Calculated properties

## a-Si₃N₄ surface bearing 4.3 NH₂ groups and 4.3 NH groups per nm², full inhibitor layer of butanoic acid (bound by nPrCOOH + NH2* → C4H7O2* + NH3), grafting density 4.3 molecules/nm², 1.16 nm² simulation cell
ωB97M-V//r2SCAN+rVV10 results
remark: r2SCAN+rVV10 missed its lab check on layers' densities and losses; one patch of a glass that a learned potential made; the slab has a lower form
layer-averaged reaction energy per molecule: -0.74 eV
reaction energy of putting back the most weakly held molecule: -0.68 eV

## C (space group Fd-3m), interstitial Si, with the pure elements as reservoirs
r2SCAN with HSE06 band edges results
remark: a lower state may be missing; not converged with the cell's size; not checked against measurements
E_form (EF at midgap): 16.14 eV
defect charge state q (EF at midgap): 0.00 e